DFT results

α-cristobalite SiO2(101) slab terminated by 2.4 Me3SiO and 2.4 OH groups per nm² of surface, C atom (in C5H5F3O2; bonded to O and 2 C, and to C of the surface) of reacted trifluoroacetylacetone (enol) (turned into C6H8F3O2 (with CH3 from the slab, on Si)), at a coverage of 0.61/nm² by r2SCAN ΔSCF on r2SCAN+rVV10 geometries (remark: its lab check passed, but had no case like this; one of several forms of this termination; other products may be lower) → core-level C 1s binding energy (from the vacuum level of the adsorbate-free surface, calibrated to one measured line) 292.06 eV
hydroxylated monoclinic HfO2 (-111) facet with 2.3 terminal OH and 2.3 μ-OH groups per nm², C atom (in C11H19O2; bonded to 4 C; one of 2 alike) of reacted 2,2,6,6-tetramethyl-3,5-heptanedione (enol) (split into C11H19O2 (on Hf) and H (on O)), at a coverage of 0.57/nm² by r2SCAN ΔSCF on r2SCAN+rVV10 geometries (remark: its lab check passed, but had no case like this; other products may be lower) → core-level C 1s binding energy (from the vacuum level of the adsorbate-free surface, calibrated to one measured line) 290.55 eV